Calculations on wurtzite AlN with Be on 18.8% of the cation sites and compensating vacancies on 6.25% of the N sites (stress-free, one quasi-random Al39Be9N45 cell) with HSE yield a vL along c at constant D of 10.73 km s⁻¹. Calculations on an inhibitor layer of hexanethiol (bound by HexSH → C6H13* + S* + ½ H2) on clean Mo(110) (1.54 nm² periodic slab model) with rev-vdW-DF2//r2SCAN+rVV10 (remark: r2SCAN+rVV10 missed its lab check on layers' densities and losses; the first product reacted further; this form may be reached only by further steps) yield a saturation density of molecules, until sites are exhausted or further molecules bind over 1.6 eV more weakly than the first of 2.6 molecules per nm². With r²SCAN, we obtain for a Ga atom (with a share of the trapped electrons; neighbours O at 1.88, 1.88 and 1.94 Å; nearest metal Ga at 2.46 Å; 1.31 Å from the defect) at an O vacancy holding one H (charge -1; as H on metal; the missing O was bonded to 3 Ga; nearest metals Ga at 1.3 Å, Ga at 1.8 Å, Ga at 2.5 Å, Ga at 3.0 Å and Ga at 3.1 Å) in amorphous Ga2O3 (remark: not checked against measurements; a learned potential made the glass; metals trap two of the electrons, and in HSE06 such forms are almost never as stable as charge +1; without the cell's charged background, about 0.2 eV higher per unit of positive charge; with the core hole its sign may differ) an initial-state gallium 1s core-electron binding energy minus its mean value in the film without defects of 0.31 eV and an initial-state ΔBE(Ga 1s) vs. the same atom without the defect of 0.48 eV. With RPBE on r2SCAN geometries, we obtain for the γ-line for a rigid shift of 1/2[1-10] on the (111) plane of cubic titanium mononitride (space group Fm-3m) (remark: not checked against measurements) a γus (normal relaxation only) of 2060 mJ/m². With CCSD(T)//ωB97X-D3(BJ), we obtain for dissociative electron attachment to gas-phase NbCl yielding Cl⁻ and Nb (remark: not checked against measurements) a thermochemical threshold Eth(0 K) of 0.99 eV. Calculations on a free-standing h-BN monolayer with one H2S molecule on it and a four-atom pore (one N and its three neighbours removed) whose 6 edge atoms are replaced by O (at the saddle point for passage through the sheet) with r2SCAN+rVV10 yield a largest harmonic wavenumber from the guest-only partial Hessian (sheet frozen) of 2856 cm^-1, a 2nd highest harmonic wavenumber of the guest with the sheet frozen of 2847 cm^-1, a harmonic vib. freq. of the guest (3rd highest, fixed host) of 1261 cm^-1, an ω_harm of the guest (frozen membrane, 4th highest mode) of 516 cm^-1, an ω_harm of the guest (frozen membrane, 5th highest mode) of 414 cm^-1 and an ω_harm of the guest (frozen membrane, 6th highest mode) of 397 cm^-1. Calculations on cyclo[C(CH3)CH2CH2CHCH] on Si-terminated PtSi(011) (axes b < a < c) with optB88-vdW//rev-vdW-DF2 (remark: the same calculation in rev-vdW-DF2 missed its lab check) yield a formation energy w.r.t. CH4(g) + H2(g) of 4.05 eV. With harmonic transition-state theory on optB88-vdW//rev-vdW-DF2, we obtain for the reaction CHNH2* → NH2* + CH* on Si-terminated NbSi2(10-12) (remark: the same calculation in rev-vdW-DF2 missed its lab check on barriers; the surface itself rearranges) a log10 of the forward rate coefficient in s⁻¹ at 200 °C of 3.6, a log10 of the forward rate coefficient in s⁻¹ at 300 °C of 5.3 and a log10 of the forward rate coefficient in s⁻¹ at 400 °C of 6.5. With r2SCAN+rVV10, we obtain for the removal of one surface atom as PtI4(g) on initially bare Pt(111), after adsorbing 7.5 I per nm² (0.80 nm² cell) (remark: not checked against measurements; a rebuilt layer, which a real surface needn't reach; an upper bound) a ΔE_rem (minimum over sites found, any ligands supplied by the surface) of 5.72 eV. With scalar-relativistic MP2, we obtain for the I + Ta system (two neutral atoms in free space) (spin-polarized (unrestricted), lowest state found) (remark: less sure, as one determinant describes the pair poorly; unlike r2SCAN's) a number of excess majority-spin electrons at a distance of 2 Å of 2. Calculations on interstitial Cl in amorphous In-Ga-Zn oxide (In:Ga:Zn = 10:1:1) (at a site where it rests at charge -1 as a chloride ion, with Cl bonded to In at 2.68 Å, In at 2.75 Å, In at 2.82 Å, Fermi level at the conduction band minimum, against ½Cl2) with DD-PBE0 (remark: a learned potential made the glass; not checked against measurements; one site in one model) yield an E_f (q = -1) of -0.50 eV. Calculations on a single Si adatom on the Si-terminated (111) surface of C54-TiSi2 (top atoms shifted to the lowest form found in the cut's own cell, with a the shortest axis and c the longest) with r2SCAN + transition-state theory with r2SCAN vibrations (remark: this method missed its lab check on pure metals' adatoms; a lower path may exist; the path runs obliquely to this direction) yield a decimal logarithm of the defect diffusivity in cm²/s for surface migration across [-110] at 300 °C of -8.1, a log10 of the mass-transfer surface diffusivity δs·Ds in cm^3/s across [-110] at 100 °C, stoichiometric composition of -28.8, a log10 of the mass-transfer surface diffusivity δs·Ds in cm^3/s across [-110] at 300 °C, stoichiometric composition of -22.2 and a log10 of the mass-transfer surface diffusivity δs·Ds in cm^3/s across [-110] at 400 °C, stoichiometric composition of -20.4. With GGA-PBEsol, we obtain for a random distribution of interstitial carbon in cubic copper (space group Fm-3m) (2.9 for every 100 atomic sites of the perfect crystal) a typical spacing from one carbon atom to the closest other carbon atom of 4.31 Å, a typical separation of C from its nearest Cu neighbour of 1.89 Å and a typical spacing from one copper atom to the closest other copper atom of 2.49 Å. With RPBE//rev-vdW-DF2, we obtain for the reaction CO* → C* + O* on Ru(0001) precovered with 5.9 CO per nm² (1.02 nm² cell) (remark: not checked against measurements) a surface reaction energy ΔE, each adsorbate in its own cell of 0.36 eV. Calculations on the reaction O-H* + Mo(NtBu)2(NMe2)2 → O-Mo(NtBu)2(NMe2)* + HNMe2 (Mo(NtBu)2(NMe2)2 = bis(tert-butylimido)bis(dimethylamido)molybdenum) at a full inhibitor layer of (dimethylamino)trimethylsilane (bound by SiMe3(NMe2) + H* → SiC3H9* + C2H7N; 2.7 per nm²) on amorphous Al2O3 surface with an OH density of 7.2 nm⁻² (1.11 nm² periodic slab model) with optB88-vdW//r2SCAN+rVV10 (remark: not checked against measurements; one patch of a glass that a learned potential made; the slab has a lower form) yield a TS energy relative to separated reactants of 1.63 eV, a change in transition-state energy on inhibition, inhibited minus uninhibited, most favourable site on each surface of 2.91 eV, a final-state energy with products adsorbed, relative to reactants at infinite separation of 1.04 eV and an E(separated products) − E(separated reactants) of 0.51 eV. With HSE, we obtain for an O atom (bonded to 1 Si at 1.71 Å and 2 Hf at 2.10 to 2.12 Å; 2.1 Å from the defect's centre; 0.5 Å into the monoclinic HfO2 from the interface) at an O vacancy (charge +2; 2.6 Å into the monoclinic HfO2 from the interface) in a stack of amorphous SiO2 with a monoclinic HfO2(001) overlayer (remark: one small model of the interface) a ground-state O partial charge from intrinsic atomic orbitals of -0.84 e. With r2SCAN+rVV10, we obtain for a 180° domain wall of (010) orientation in HfO2 in its polar orthorhombic Pca2_1 structure (no reversal of the tetragonal pattern, no shift of the polar layers, a strained +3% and b strained 0% in the plane normal to the polar axis) (remark: not checked against measurements) a theoretical band gap (of a single domain, on the supercell's k-mesh) of 4.99 eV, a theoretical band gap (with the walls, on the supercell's k-mesh) of 4.71 eV, a valence-band edge shift with respect to the single domain of 0.31 eV and a ΔEc relative to a single domain of 0.04 eV. Calculations on the Sr + La system (two neutral atoms in free space) (spin-polarized (unrestricted), lowest state found) with scalar-relativistic CCSD(T) (remark: less sure, as one determinant describes the pair poorly; unlike r2SCAN's) yield a number of excess majority-spin electrons at a distance of 2.4 Å of 1 and a number of excess majority-spin electrons at a distance of 2.6 Å of 1. Calculations on the gas-phase dissociation InBr3(thf)⁻ → InBr2(thf)⁻ + Br (thf: tetrahydrofuran) with ωB97M-V//ωB97X-D3(BJ) (remark: not checked against measurements) yield a 0 K dissociation energy of 2.11 eV. With HSE06//r2SCAN+rVV10, we obtain for silanol-terminated alpha-cristobalite SiO2 (101) surface (4.9 single OH/nm²) after a HCl uptake of 3.7 molecules/nm² (in-plane supercell area: 1.63 nm2) a vacuum-level shift ΔE_vac from the unmodified surface, with the slab-interior potential as reference of 1.03 eV. With r²SCAN, we obtain for a single Si self-diffusion hop by the vacancy mechanism in orthorhombic rhodium silicide (space group Pnma) (3.62 Å hop along (0.13, -0.5, -0.5) in fractional coordinates) (remark: not checked against measurements) a migration barrier of 1.68 eV. Calculations on the band of the bend of SiH bonded to three Si (4 modes per cell) at the reacting site before the step SiH3* → SiH* + H2(g) (at two bonded surface atoms (Si-SiH3 and Si-H)) on otherwise H-passivated (110) surface of Si (slab model with a cell area of 1.3 nm²) with r2SCAN+rVV10 yield an ω_harm (lowest mode of the band) of 610 cm^-1 and a max. harmonic freq. in the band of 650 cm^-1. With scalar-relativistic ωB97M-V, we obtain for the Sc + Tc system (two neutral atoms in free space) (lowest state found, referenced to the free atoms) (remark: not checked against measurements) a two-body interaction energy at 2 Å separation of -1.959 eV. Calculations on layered hexagonal (held flat) Al0.75Sc0.25N with B on 12.5% of the cation sites (stress-free, one quasi-random Al30Sc12B6N48 cell) with r²SCAN (remark: not checked against measurements) yield an energy referenced to the wurtzite polymorph of 196.7 meV per formula unit.